Simulation summary

When the reaction O-H* + Hf(NMe2)4 → O-Hf(NMe2)3* + HNMe2 (Hf(NMe2)4 = tetrakis(dimethylamido)hafnium) at a full inhibitor layer of (dimethylamino)dimethyl(octyl)silane (bound by SiMe2(nOct)(NMe2) + H* → SiC10H23* + C2H7N; 2.8 per nm²) on a-SiO2 with a surface OH coverage of 4.1 per nm² (lateral cell area: 1.45 nm²) is calculated with optB88-vdW//r2SCAN+rVV10 (remark: not checked against measurements; a higher saddle may lie on the way; an unconfirmed saddle; one patch of a glass that a learned potential made; the slab has a lower form), the transition-state energy (relative to the separated reactants) is 1.44 eV and the activation barrier (from the adsorbed state) is 2.76 eV.
We ran optB88-vdW//r2SCAN+rVV10 on the reaction HfCl4 → HfCl3* + Cl* at a full inhibitor layer of 1-hexene (bound by BuCHCH2 → C6H11* + ½ H2; 2.7 per nm²), less one molecule per cell, on clean copper (111) surface (lateral cell area: 1.48 nm²) (remark: not checked against measurements; the inhibitors move aside, over an unknown barrier) and found that its transition-state energy (relative to the separated reactants) is -1.12 eV, its activation barrier (from the adsorbed state) is 0.21 eV, its shift of the transition-state energy by the inhibitor (inhibited less uninhibited surface, each at its best site) is -0.42 eV and its reaction energy (from the separated reactants to the adsorbed products) is -1.10 eV.
When the reaction O-H* + MoCl5 → O-MoCl4* + HCl at a full inhibitor layer of trimethoxy(propyl)silane (bound by Si(nPr)(OMe)3 + H* → SiC5H13O2* + CH4O; 1.6 per nm²), less one molecule per cell, on a-Ta2O5 with a surface OH coverage of 4.7 per nm² (lateral cell area: 1.27 nm²) is calculated with rev-vdW-DF2//r2SCAN+rVV10 (remark: not checked against measurements; one patch of a glass that a learned potential made; the slab has a lower form), the transition-state energy (relative to the separated reactants) is -0.76 eV, the activation barrier (from the adsorbed state) is 0.46 eV, the shift of the transition-state energy by the inhibitor (inhibited less uninhibited surface, each at its best site) is 1.18 eV, the reaction energy (from the separated reactants to the adsorbed products) is -1.33 eV and the reaction energy (from the separated reactants to the separated products) is -1.09 eV.
We ran rev-vdW-DF2//r2SCAN+rVV10 on the reaction [C6H5N]H* + Hf(NMe2)4 → [C6H5N]Hf(NMe2)3* + HNMe2 (Hf(NMe2)4 = tetrakis(dimethylamido)hafnium) at a full inhibitor layer of aniline (bound by aniline → C6H6N* + ½ H2; 2.7 per nm²), less one molecule per cell, on clean tungsten (110) surface (lateral cell area: 1.48 nm²) (remark: not checked against measurements; its electronic state is in doubt) and found that its transition-state energy (relative to the separated reactants) is -0.31 eV and its activation barrier (from the adsorbed state) is 0.56 eV.
We ran rev-vdW-DF2//r2SCAN+rVV10 on the reaction O-H* + Si(nPr)Cl3 → O-Si(nPr)Cl2* + HCl (Si(nPr)Cl3 = trichloro(propyl)silane) on a-Al2O3 with a surface OH coverage of 7.2 per nm² (lateral cell area: 1.11 nm²) (remark: r2SCAN+rVV10 missed its lab check on barriers; a lower path may exist; an adduct forms first, over the path's highest saddle; one patch of a glass that a learned potential made; other bonds change too; the slab has a lower form) and found that its transition-state energy (relative to the separated reactants, after an earlier step) is -0.57 eV.
We ran r2SCAN+rVV10 on the reaction Hf(NMe2)4 → C8H23HfN4* + H* (by C-H scission, on the surface's metal atoms; Hf(NMe2)4 = tetrakis(dimethylamido)hafnium) at a full inhibitor layer of butanethiol (bound by BuSH → C4H9S* + ½ H2; 5.0 per nm²) on Mo(110) surface covered by half a monolayer of oxygen on triply coordinated sites in a (2×1) pattern (lateral cell area: 1.82 nm²) (remark: not checked against measurements; a higher saddle may lie on the way; an unconfirmed saddle; its electronic state is in doubt) and found that its transition-state energy (relative to the separated reactants) is 3.18 eV, its activation barrier (from the adsorbed state) is 3.90 eV and its shift of the transition-state energy by the inhibitor (inhibited less uninhibited surface, each at its best site) is 5.73 eV.
We ran optB88-vdW//r2SCAN+rVV10 on the reaction Ru(acac)2(CO)2 → C12H13O6Ru* + H* (by C-H scission, with the H going to the surface's N; Ru(acac)2(CO)2 = bis(acetylacetonato)dicarbonylruthenium) at a full inhibitor layer of butanethiol (bound by BuSH → C4H9S* + ½ H2; 5.6 per nm²) on bare TiN(100) (1.78 nm² cell) (remark: not checked against measurements; from a constrained structure, not a true saddle; the inhibitors move aside, over an unknown barrier; the reference layer relaxed to a lower form) and found that its transition-state energy (relative to the separated reactants) is 4.82 eV, its activation barrier (from the adsorbed state) is 5.47 eV and its shift of the transition-state energy by the inhibitor (inhibited less uninhibited surface, each at its best site) is 6.72 eV.
We ran r2SCAN+rVV10 on the reaction O-H* + Hf(NEtMe)4 → O-Hf(NEtMe)3* + HNEtMe (Hf(NEtMe)4 = tetrakis(ethylmethylamido)hafnium) on amorphous HfO2 with 6.7 OH per nm² (1.19 nm² cell) (remark: this method missed its lab check on barriers; one patch of a glass that a learned potential made) and found that its transition-state energy (relative to the separated reactants) is -2.16 eV.
When the reaction [C2H5O]* + Ru(tmm)(CO)3 → [C2H5O]Ru(tmm)(CO)2* + CO (Ru(tmm)(CO)3 = tricarbonyl(trimethylenemethane)ruthenium) at a full inhibitor layer of ethanol (bound by EtOH + OH* → C2H5O* + H2O; 5.7 per nm²), less one molecule per cell, on wurtzite-structure (B4) CoO(0001) with 5.7 bridging OH per nm², standing in for the native oxide of cobalt (lateral cell area: 1.40 nm²) is calculated with HSE06-D3(BJ)//r2SCAN+rVV10 (remark: not checked against measurements; from a constrained structure, not a true saddle; other bonds change too), the transition-state energy (relative to the separated reactants) is 3.25 eV and the activation barrier (from the adsorbed state) is 3.66 eV.
When the reaction MoO2Cl2 → MoOCl2* + O* at a full inhibitor layer of butylphosphonic acid (bound by BuPO3H2 → PC4H10O3* + ½ H2; 5.4 per nm²) on clean cobalt (0001) surface (lateral cell area: 1.47 nm²) is calculated with optB88-vdW//r2SCAN+rVV10 (remark: not checked against measurements; a higher saddle may lie on the way; an unconfirmed saddle; the inhibitors move aside, over an unknown barrier; the top may be a constrained point on the way into the layer), the transition-state energy (relative to the separated reactants) is 3.94 eV, the activation barrier (from the adsorbed state) is 4.44 eV and the shift of the transition-state energy by the inhibitor (inhibited less uninhibited surface, each at its best site) is 5.45 eV.
When the reaction [C6H5N]H* + Ru(acac)3 → [C6H5N]Ru(acac)2* + Hacac (Ru(acac)3 = tris(acetylacetonato)ruthenium) at a full inhibitor layer of aniline (bound by aniline → C6H6N* + ½ H2; 1.9 per nm²) on clean ruthenium (0001) surface (lateral cell area: 1.57 nm²) is calculated with optB88-vdW//r2SCAN+rVV10 (remark: not checked against measurements; the top may be a constrained point on the way into the layer), the transition-state energy (relative to the separated reactants) is -0.46 eV and the activation barrier (from the adsorbed state) is 0.80 eV.
When the reaction Zr(NMe2)4 → Zr(NMe2)3* + NMe2* (Zr(NMe2)4 = tetrakis(dimethylamido)zirconium) at a full inhibitor layer of butanethiol (bound by BuSH + OH* → C4H9S* + H2O; 3.0 per nm²), less one molecule per cell, on hydroxylated monoclinic ZrO2 (-111) surface with a bridging OH density of 4.5 nm⁻² (lateral cell area: 1.33 nm²) is calculated with optB88-vdW//r2SCAN+rVV10 (remark: not checked against measurements; a lower path may exist; the top may be a constrained point on the way into the layer; the top of the way in, as none of the reaction's own was located), the transition-state energy (relative to the separated reactants) is -0.99 eV and the shift of the transition-state energy by the inhibitor (inhibited less uninhibited surface, each at its best site) is 0.44 eV.